Computed values

| Crystal | Symmetry | System | Functional | Remark | Result |
|---|---|---|---|---|---|
| initially bare cubic TaN(100), then modified (added O: 1.3 per nm²) | - | recoil ejection of O from the surface, kick along the outward normal to the O atom, which has 1 O-Ta bond to the surface and is outermost, 0.77 nm² cell at 0 K, one trajectory after a recoil of 9.124 eV | r2SCAN molecular dynamics | - | upward displacement of the O atom at 5.49 fs 0.53 angstrom; upward displacement of the O atom at 12.89 fs 1.05 angstrom; upward displacement of the O atom at 23.46 fs 1.58 angstrom; upward displacement of the O atom at 35.08 fs 2.02 angstrom; upward displacement of the O atom at 51.68 fs 2.53 angstrom |
| La2O3 (0001) (hexagonal, hydroxylated, 10.0 OH/nm²) | - | reaction OH* + aniline → NHPh* + H2O (surface group's replacement), 1.20 nm² cell | r2SCAN+rVV10 | not checked against measurements; the product isn't quite the equation's | ΔE_rxn from the separated reactants to the separated products 0.65 eV; reaction energy from separated reactants to adsorbed products, before desorption -0.22 eV; energy of desorption of the gaseous product 0.87 eV |
| hydroxylated m-HfO2(-111) (2.3 terminal OH and 2.3 μ-OH per nm²) | - | band of the antisymmetric C-H stretch of CH2 bonded to C and Si (mixed with the antisymmetric C-H stretch of CH2 bonded to two C; one mode per cell) at the reacting site after the step O-H* + Si(nPr)Cl3 → O-Si(nPr)Cl2* + HCl, 1.3 nm² cell | rev-vdW-DF2 | such values missed their lab check in r2SCAN+rVV10; the product may have lower forms | wave number (harmonic) 2976 cm⁻¹ |
| GeSe (amorphous) | - | reaction Ge-Ge + H2S → Ge-SH + H-Ge of one molecule with one Ge-Ge bond, at one 2.6 Å bond picked for a low transition state, with the attacked Ge bonded to 2 Se and 1 Ge, and the leaving Ge to 2 Se and 2 Ge at angles of 103°, 110° and 127° to the bond | r2SCAN+rVV10 | this method missed its lab check on reaction energies; a learned potential made the glass; other bonds change too; includes a lasting rearrangement of the glass | energy of the product minus that of the free molecule plus the empty glass 0.51 eV |
| aqueous conversion of [Hf(C7H4O3)(H2O)6]²⁺ (square antiprismatic, singlet, ligand bound by 1 carboxyl O and 1 phenolic O) to [Hf(C7H5O3)(OH)(H2O)4]²⁺ (pentagonal bipyramidal, singlet, ligand bound by 1 carboxyl O and 1 phenolic O, protonated at carboxyl O) | - | balanced by liquid water; ligand, in any protonation state: salicylate | LC-ωPBE-D3(BJ)/SMD//B3LYP-D4 with no outer waters | not checked against measurements | standard Gibbs energy change at 25 °C -9.9 kJ/mol |
| non-crystalline Ga-Zn oxide of metal composition Ga:Zn = 1:2 | - | O atom (bonded to 2 Ga and 1 Zn at 1.86 to 1.89 Å), defect-free, quenched sample 6 | HSE06 on r2SCAN geometries | such values missed their lab check; a learned potential made the glass | ¹⁷O quadrupole coupling C_Q (eQV_zz/h) 4.71 MHz |
| iodine loss from adsorbed SiClI (SiClI* → SiCl* + I*) on the Si/Ti-terminated C54-TiSi2(131) slab with bulk axes a < b < c | - | - | harmonic transition-state theory on optB88-vdW//rev-vdW-DF2 | the same calculation in rev-vdW-DF2 missed its lab check on barriers; no saddle was found on the path; further bonds break past the saddle | log10 of the forward rate constant in s⁻¹ at 200 °C 13.0; log10 of the forward rate constant in s⁻¹ at 300 °C 13.1; log10 of the forward rate constant in s⁻¹ at 400 °C 13.1; log10(k_rev/s⁻¹) at 300 °C, per site at unit coverages 12.0 |
| molybdenum phosphide | P-6m2 | vacancy-mediated migration of cadmium, on P's site, paired with a vacancy of P | r2SCAN meta-GGA | not checked against measurements; activation energies built on it missed their lab check | activation energy for migration within the (001) plane 1.85 eV; upper-bound activation energy for migration in three dimensions 4.32 eV; peak energy of the highest impurity–vacancy exchange step, measured from the most strongly bound impurity–vacancy pair 1.71 eV |
| interstitial F in a stack of monoclinic HfO2(010) between TiN(001) electrodes with 3.7 more O per nm² | - | 2.3 Å inside the electrode from interface 1, 9.4×10¹³ per cm² | r2SCAN meta-GGA | one site in one model; the defect moves or rebonds away from this site; another form of the defect shifts it differently; only its sign was checked against measurements | ΔΦe, positive for increasing effective work function -0.25 eV |
| hydroxylated (0001) surface of α-Al2O3 with a bridging OH density of 15.3 nm⁻² | - | C atom (in C8H17Cu2N2; bonded to 3 H and C; C-C 1.53 Å; one of 4 alike) of the adsorbed product of the step O-H* + [Cu(iPr-amd)]2 → O-Cu2(iPr-amd)* + HiPr-amd (iPr-amd = N,N'-diisopropylacetamidinato), coverage 0.73 per nm² | r2SCAN ΔSCF on r2SCAN+rVV10 geometries | not checked against measurements; the product may have lower forms | core-level C 1s binding-energy shift (relative to C bonded to 3 H and C in gaseous [Cu(iPr-amd)]2, C-C 1.53 Å) -0.62 eV; initial-state part of the C 1s shift (relative to C bonded to 3 H and C in gaseous [Cu(iPr-amd)]2, C-C 1.53 Å) -0.01 eV; final-state (screening) part of the C 1s shift (relative to C bonded to 3 H and C in gaseous [Cu(iPr-amd)]2, C-C 1.53 Å) -0.61 eV |
| interstitial Ti atom located within the sheet of suspended monolayer TiS3 | - | - | dielectric-dependent range-separated hybrid r2SCAN | - | most positive stable charge state 2 e; lower end of the range of stable charges 0.00 e |
| restructured a-Si3N4 with NH2 and NH | - | one impact of a neutral 25 eV Ne atom, incident along the normal, aimed at a point 0.1 Å from the highest Si atom, on a line that passes 0.60 Å from H 0.7 Å above the top and 0.66 Å from N at the top, slab at 0 K, depths below the host's highest atom, negative above it | r2SCAN molecular dynamics | one trajectory, not a mean; a learned potential made the glass | E_kin,proj(t = 0.8 fs) 24.99 eV; E_kin,proj(t = 5 fs) 24.95 eV; E_kin,proj(t = 9.3 fs) 24.30 eV; E_kin,proj(t = 13.6 fs) 19.34 eV; E_kin,proj(t = 17.8 fs) 10.59 eV; E_kin,proj(t = 19.7 fs) 8.26 eV |
| Ru(0001)/β-Si3N4(0001) CSL heterointerface containing F | - | one solute atom per 1.58 nm², matched at 25:3 surface cells, rotated by 30°, Si3N4 strained by 2.6% and 2.6% | r2SCAN meta-GGA | this method missed its lab check; an idealized interface, with no sites tried inside the Si3N4; the fracture surfaces are metastable | effect of solute on work of separation, per solute atom, Rice-Wang (positive = cohesion-enhancing, negative = embrittling), Ru-side fracture surface carrying the solute -0.75 eV; change in ideal work of separation per area, solute remaining on the Ru surface -0.08 J/m^2 |
| Me-amd/CoSi2(110) (Co/Si-terminated) | - | 1.62 nm² cell, Me-amd: N,N'-dimethylacetamidinate | rev-vdW-DF2 | - | work function Φ at 0.6 nm⁻² 4.18 eV; Δq_Bader per adsorbate (mean, negative for electron gain) at 0.6 nm⁻² -0.63 e; work function Φ at 1.2 nm⁻² 3.52 eV; Δq_Bader per adsorbate (mean, negative for electron gain) at 1.2 nm⁻² -0.67 e; work function Φ at 1.9 nm⁻² 3.03 eV; Δq_Bader per adsorbate (mean, negative for electron gain) at 1.9 nm⁻² -0.70 e |
| polar orthorhombic Pca21 phase of Hf0.5Zr0.5O2 codoped with nitrogen on 3.12% and fluorine on 3.12% of the anion sites | - | stress-free, one quasi-random Hf16Zr16O60N2F2 cell | DFT (PBEsol) | not checked against measurements | cell parameter a 5.242 angstrom; b 5.042 angstrom; cell parameter c 5.072 angstrom |
| gas-phase HBr activation by Rh(CH2CHCH2)(CO)2 through oxidative addition to yield RhH(CH2CHCH2)Br(CO)2 | - | - | transition-state theory with Eckart tunneling on ωB97M-V//ωB97X-D3(BJ) | this method missed its lab check on rates; may be far slower at low pressure | common logarithm of the limiting high-pressure reaction probability per collision at 100 °C -10.5; common logarithm of the limiting high-pressure reaction probability per collision at 200 °C -9.2; common logarithm of the limiting high-pressure reaction probability per collision at 300 °C -8.3; common logarithm of the limiting high-pressure reaction probability per collision at 400 °C -7.7 |